Calculated properties

[LDA+U] (11-20)-oriented Am1 F2 O2 Rb1 surface (space group R-3m, rhombohedral), 8.5-Å-thick slab: ionisation energy = 5.35 eV
[DFT-PBEsol] (001)-oriented tin monosulfide surface (space group P4/nmm, tetragonal), 5.7-Å-thick slab: ionisation energy = 4.43 eV; vs lab value: SnS (Pnma): ionisation energy = 4.71 eV (single crystal, 300 K, XPS)
[DFT-PBEsol] (11-20)-oriented H6 Ni1 Sr1 surface (space group R-3m, rhombohedral), 4.7-Å-thick slab: ionisation energy = 5.40 eV
[mBEEF] (11-20)-oriented O6 Os1 Ru1 Sr1 surface (space group P312, trigonal), 10.5-Å-thick slab (remark: doubtful): ionisation energy = 5.19 eV
[r²SCAN+D3(BJ)] Hf3 S4 Se2 (space group P31m, trigonal), atomically thin sheet, layer number N = 1: ionisation energy = 6.32 eV
[HSE12s] (010)-oriented As3 Ga1 In3 N1 surface (space group Cm, monoclinic), 8.1-Å-thick slab: ionisation energy = 5.58 eV
[r²SCAN+rVV10] Br6 In1 Rh1 (space group C2, monoclinic), atomically thin sheet, 2 ML: ionisation energy = 6.83 eV
[DFT-PBEsol] Cs2LaAgI6 (space group P-3m1), (10-10) surface, 21.7 Å film: ionisation energy = 5.09 eV
[DFT-r2SCAN] (11-20)-oriented Cs1 Lu1 Te2 surface (space group P6_3/mmc, hexagonal), 6.6-Å-thick slab: ionisation energy = 4.00 eV
[BLYP] (111)-oriented cadmium oxide surface (space group Pm-3n, cubic), 7.2-Å-thick slab: ionisation energy = 5.56 eV
[GAM] (11-20)-oriented ordered Mg0.25Zn0.75Te surface (space group P3m1, trigonal), 6.5-Å-thick slab: ionisation energy = 5.44 eV
[HISS] (11-20)-oriented Ca1 I1 N1 Sr1 surface (space group R-3m, rhombohedral), 5.8-Å-thick slab: ionisation energy = 3.60 eV
[DFT-PBEsol] (11-20)-oriented Cs1 S2 Sc1 surface (space group P6_3/mmc, hexagonal), 3.8-Å-thick slab: ionisation energy = 5.03 eV
[GAM] At1 Ca1 F1, atomically thin sheet: ionisation energy = 5.62 eV
[DFT-HSE06] (010)-oriented Ba5 Bi2 O2 surface (space group C2/m, monoclinic), 11.1-Å-thick slab: ionisation energy = 2.44 eV
[DFT-r2SCAN] Br1 Ca1 O1 (space group C2/m, monoclinic), atomically thin sheet, layer number N = 1: ionisation energy = 7.80 eV
[DFT-HSE06] (11-20)-oriented Br1 H1 S1 Sr1 surface (space group P6_3mc, hexagonal), 11.7-Å-thick slab: ionisation energy = 6.52 eV
[SCAN+rVV10] Pb3SnSe4 (space group P4/mmm), (110) surface, 15.1 Å film: ionisation energy = 4.33 eV
[MS0] (001)-oriented Ag2 Ge1 K2 Se4 surface (space group Fddd, orthorhombic), 10.7-Å-thick slab: ionisation energy = 4.97 eV
[DFT (LDA)] (010)-oriented Br2 O2 Pb4 S1 surface (space group C2/m, monoclinic), 8.1-Å-thick slab: ionisation energy = 5.22 eV
[optB88-vdW] (100)-oriented Br4 K2 Sn1 surface (space group C2/m, monoclinic), 12.4-Å-thick slab: ionisation energy = 6.41 eV
[DFT-PBEsol] (100)-oriented K2 Nb1 O4 Rb1 surface (space group I-42m, tetragonal), 14.8-Å-thick slab: ionisation energy = 5.05 eV
[vdW-DF-C09] germanium telluride (space group P3m1, trigonal), atomically thin sheet, 2 ML (remark: doubtful): ionisation energy = 4.92 eV
[PBEsol+D3(BJ)] BiSeI (space group P21/m), sheet, 3 layers: ionisation energy = 6.00 eV; vs lab value: BiSeI (Pnma): ionisation energy = 6.3 eV (approximate, BiOI contamination on sample surface)
[DFT (LDA)] (11-20)-oriented ordered Cd0.5Hg0.5S0.5Se0.5 surface (space group P3m1, trigonal), 6.3-Å-thick slab: ionisation energy = 5.89 eV
[DFT-r2SCAN] Al1 Bi1 O3, (001) surface slab, approximately 10 Å thick, indexed in the ordered unit cell, with Ga on the outermost Bi sites: ionisation energy = 5.43 eV
[HISS] Br2 S2 Zr1, antimony incorporated on the sulfur sublattice (site 1 of 2) in a sheet, 25% Sb doping (remark: doubtful): ionisation energy = 6.19 eV
[DFT-r2SCAN] LiBiF4 (space group I41/a), (101) surface, 14.3 Å film: ionisation energy = 7.06 eV
[HSE12] Au1 In1 Te2, neutral antisite tellurium on the indium sublattice in a sheet, 32 atoms/cell: ionisation energy = 5.41 eV
[DFT-HSE06] Ba2TaN3 (space group C2/c), (001) surface, 13.2 Å film: ionisation energy = 4.09 eV
[HSE12] Mn2NiO8, Tc substituting for Mn in a sheet, 1 in 6: ionisation energy = 9.79 eV
[HSEsol] In2AsSb (space group Pmc21), (110) surface, 7.7 Å film: ionisation energy = 5.16 eV